Simulation summary

Calculations on the reaction P=O + HCl → P(Cl)-OH of one molecule with one P=O bond in borophosphosilicate glass with three B and two P to 14 Si (modelled as Si28B6P4O75) (at one 1.45 Å bond picked for a low transition state and for a low product, with the attacked P bonded to 4 O, and the double bond's O to 1 P, before the molecule comes) with r2SCAN+rVV10 (remark: the glass is a bond-switching model) yield an atoms-in-molecules (AIM) charge on the P undergoing attack of 3.75 e and a Bader atomic charge of O in the double bond of -1.46 e.

With r2SCAN+rVV10, we obtain for the reaction P=O + HCl → P(Cl)-OH of one molecule with one P=O bond in Si32P4O74 supercell representing PSG with Si/P = 8 (at one 1.45 Å bond picked for a low transition state, with the attacked P bonded to 4 O, and the double bond's O to 1 P, before the molecule comes) (remark: the glass is a bond-switching model) an atoms-in-molecules (AIM) charge on the P undergoing attack of 3.78 e and a Bader atomic charge of O in the double bond of -1.47 e.